formula & symmetry & case & functional & result \\
\hline
orthorhombic AgAl$_{3}$P$_{2}$S$_{2}$ & Pmc2$_{1}$, No. 26 & - & r²SCAN & shear elastic modulus 29 GPa; elastic modulus (E) 78 GPa \\
monoclinic SrLaMgTaO$_{6}$ & Pc, No. 7 & (010) facet & r²SCAN & γ$_{surf}$ 1.37 J/m² \\
trigonal Al$_{4}$Si$_{33}$C$_{36}$ & P3m1, No. 156 & NM calculation & r²SCAN & calculated density 3.20 g/cm^3; cohesive energy (E$_{coh}$) 6.29 eV atom⁻¹ \\
orthorhombic YSn$_{3}$ intermetallic & Amm2, No. 38 & (001) facet & r²SCAN & E$_{ad}$ (intact NH$_{3}$, r2SCAN) -0.88 eV \\
orthorhombic lithium mercury aluminum sulfide (Li$_{2}$HgAl$_{2}$S$_{5}$) & C222$_{1}$, No. 20 & (401) facet & r²SCAN & γ$_{surf}$ 0.57 J/m² \\
monoclinic Cs$_{7}$AuSn$_{8}$I$_{8}$O$_{48}$ & C2, No. 5 & - & r²SCAN & shear elastic modulus 22 GPa; elastic modulus (E) 59 GPa \\
monoclinic Ge$_{3}$Se$_{5}$F$_{2}$ & P2$_{1}$, No. 4 & - & optB86b-vdW & calculated density 4.35 g/cm^3; energy above the lowest-energy combination of other phases 27 meV atom⁻¹ \\
orthorhombic barium palladium hydride (Ba$_{2}$PdH$_{4}$) & Pnma, No. 62 & - & r2SCAN+rVV10 & calculated density 5.51 g/cm^3; energy above the lowest-energy combination of other phases -16 meV atom⁻¹; cohesive energy (E$_{coh}$) 3.25 eV atom⁻¹ \\